Computed values

| formula | space group | system | functional | remark | result |
|---|---|---|---|---|---|
| monoclinic HfO2 | P21/c | N on O's site next to interstitial Cu, charge +1, spin 1/2, on the O site with 3 Hf at a mean 2.08 Å, about C1 symmetry, nucleus: Cu with 1 N at 1.90 Å, 3 O at 1.94 to 1.95 Å and 2 Hf at 2.52 to 2.54 Å, part of the defect and with the most spin | PBEsol on HSE06 geometries | not checked against measurements | quadrupole coupling eQVzz/h of ⁶³Cu -2.38 MHz |
| BN | F-43m | Cu on B's site, charge +1, spin 3/2, about Td symmetry, nucleus: Cu with 4 N at 1.80 Å, part of the defect and with the most spin | r2SCAN on HSE06 geometries | not checked against measurements | quadrupole coupling eQVzz/h of ⁶³Cu 0.00 MHz |
| HfSiO4 | I4_1/amd | Cu(Hf), charge -1, spin 1, about C2v symmetry, nucleus: Cu with 6 O at 1.99 to 2.18 Å, part of the defect and with the most spin | HSE06 | not checked against measurements | quadrupole coupling eQVzz/h of ⁶³Cu -3.48 MHz; field-gradient asymmetry η 0.89 |